Computed values

r²SCAN predicts that monoclinic Ba$_{2}$Zn(P$_{3}$O$_{9}$)$_{2}$(O$_{2}$)$_{5}$ (C2/c) has a minimum O–O interatomic distance of 1.20 Å, a first-neighbor distance r(P–O) of 1.47 Å, a first-neighbor distance r(Zn–O) of 1.79 Å and a first-neighbor distance r(Ba–O) of 2.67 Å.
r²SCAN+rVV10 predicts that monoclinic Na$_{3}$Ac$_{2}$PuTe$_{6}$ (C2/m) has a first-neighbor distance r(Pu–Te) of 3.18 Å, a first-neighbor distance r(Na–Te) of 3.23 Å and a first-neighbor distance r(Ac–Te) of 3.30 Å.